We ran DFT (PBEsol) on TiIr$_{2}$Ga (I4/mmm) (remark: without LO-TO splitting) and found that its ω$_{max}$(Γ) is 265 cm-1. We ran r2SCAN+D3(BJ) on a neutral Se vacancy (site 1 of 3) in Mo3VS5Se3 (Pm) (24-atom cell) and found that its electronic density of states near the Fermi level (within about 0.4 eV) is 0.345 states/eV per atom. When ordered BaSi$_{0.75}$Ge$_{2.25}$ (Cm) is calculated with hybrid DFT (HSE06) (remark: doubtful: it includes the strain energy of another functional's geometry), the formation energy from the elements is -0.24 eV atom⁻¹. When a (010)-oriented Cu$_{2}$GeSeTe$_{2}$ surface (Imm2) (12.3 Å slab) is calculated with rVV10 (remark: doubtful: it includes the strain energy of another functional's geometry), the surface energy σ is 0.45 J/m^2. When the (11-20) surface of MgCdZn3Te5 (R3m) (4.4 Å film) is calculated with AM05 (remark: doubtful: it includes the strain energy of another functional's geometry), the surface energy σ is 0.23 J/m^2. We ran PBEsol+DMFT on MnFe5PtNi (Amm2) and found that its largest persistent d-electron local moment in the paramagnet is 3.532 μB and its maximum equal-time d-shell moment is 3.697 μB. When Pd2AuSi4 (R-3m) is calculated with r2SCAN+SOC, the electronic density of states near the Fermi level (within about 0.4 eV) is 0.288 states/eV per atom. We ran DFT (r2SCAN) on TlInB$_{2}$O$_{6}$ (R$\bar{3}$) and found that its V/N is 11.0 A^3/atom. When a (0001)-oriented film of Co$_{3}$Pd (ca. 8 Å thick) is calculated with hybrid DFT (HSE06), the calculated band gap E$_{g}$ is 0.00 eV. We ran SevenNet-0 (machine-learned potential) on rhombohedral BiAlO$_{3}$ (R3c) and found that its formation energy from the elements is -2.12 eV atom⁻¹. When Ge substituting for Sn in Hf5SnSb2 (C2/c) (1 in 4) is calculated with DFT (PBEsol), the electronic density of states near the Fermi level (within about 0.4 eV) is 0.683 states/eV per atom. When Ga$_{2}$SiO$_{5}$ (Cmcm) is calculated with DFT (PBEsol), the V/N is 10.1 A^3/atom. We ran PET-OMat-S (machine-learned potential) on neutral Va$_\text{C}$ (next to 1 Cr, 3 Hf and 2 Ti) in Hf$_{4}$TiCrC$_{4}$ (C2/m) (30-atom cell, chemical potentials of the pure elements) and found that its E$_{form}$ is 1.75 eV. We ran r2SCAN+rVV10 on Re substituting for Cu in Cu2ZnSnSe4 (I-42m) (1 in 8) (remark: doubtful: the moment doesn't fit the electron count, so bands are partly filled on this k-mesh) and found that its total spin magnetic moment of the cell is 0.742 μB and its maximum local spin moment is 0.326 μB. We ran DFT-LDA on neutral Va$_\text{Sc}$ (next to 3 As, 2 S and 1 Se) in Sc$_{4}$As$_{2}$SeS (P2/m) (32-atom cell, chemical potentials of the pure elements) (remark: doubtful: it includes the strain energy of another functional's geometry) and found that its E$_{form}$ is 2.89 eV. We ran rVV10 on Ru substituting for Zr in ZrSe3 (P21/m) (1 in 8) (remark: doubtful: the average over energy may be far from the value at the Fermi level itself, and can even change the other way) and found that its electronic density of states near the Fermi level (within about 0.4 eV) is 0.188 states/eV per atom.